orthorhombic InCu<sub>3</sub>O<sub>2</sub> [Pmma, No. 51]
functional: optB88-vdW
calculated bandgap energy: 0.00 eV